{"formula": "thortveitite-type Sc2Si2O7", "xc": "DFT (PBEsol)", "static k value": 10.4}
{"formula": "rubidium copper hydride (RbCuH2)", "sg": "Fd-3m, no. 227", "xc": "DFT (PBEsol)", "static k value": 10.8}
{"formula": "Sc5As3Se3", "sg": "Pmm2, no. 25", "xc": "DFT (PBEsol)", "remark": "doubtful", "static k value": 11.0}
{"formula": "Rb2SiH5F", "sg": "I4mm, no. 107", "xc": "DFT (PBEsol)", "static k value": 5.8}
{"formula": "ordered Mg1.5Hg0.5OS", "sg": "C2, no. 5", "xc": "DFT (PBEsol)", "remark": "doubtful", "static k value": 10.2}
{"formula": "BeCdSeTe", "sg": "P3m1, no. 156", "xc": "DFT (PBEsol)", "remark": "doubtful", "static k value": 9.7}
{"formula": "ordered Sn0.5Si2.5N4", "sg": "F-43m, no. 216", "xc": "DFT (PBEsol)", "static k value": 13.7}
{"formula": "ordered TiRhAs0.75P0.25", "sg": "P-43m, no. 215", "xc": "DFT (PBEsol)", "remark": "doubtful", "static k value": 25.9}
{"formula": "SnGeN2", "sg": "Ima2", "xc": "r2SCAN meta-GGA", "static k value": 24.7}
{"formula": "cesium silver lead fluoride (CsAgPbF6)", "sg": "P312, no. 149", "xc": "GAM", "static k value": 5.6}
{"formula": "lithium lutetium fluoride (LiLuF4)", "sg": "I41/a, no. 88", "xc": "DFT (PBEsol)", "static k value": 7.9}
{"formula": "Na2ScSbSe4", "sg": "P2/m, no. 10", "xc": "DFT (PBEsol)", "remark": "doubtful", "static k value": 25.8}